Simulation summary

Formula & Case & Method & Result \\
\hline
alpha-Si$_3$N$_4$ & Gd$_{Si}$, on the 6c site with 4 N neighbours at a mean 1.74 Å & r2SCAN meta-GGA & Bader charge of the Gd atom in charge state -3 1.95 e \\
ferroelectric TaLiO$_3$ & Gd$_{Ta}$ & r2SCAN meta-GGA & Bader charge of the Gd atom in charge state +2 2.21 e; Bader charge of the Gd atom in charge state -2 2.20 e \\